DFT results

At the transition-state theory on rev-vdW-DF2//r²SCAN+rVV10 level, HfCl4 adsorbed on a full inhibitor layer of 1-hexene (bound by BuCHCH2 → C6H11* + ½ H2; 3.4 per nm²) on bare W(110) (1.48 nm² cell) (remark: not checked against measurements; with estimated vibrations) shows a log10 of the molecular desorption rate constant in s⁻¹ at 150 °C of 12.4.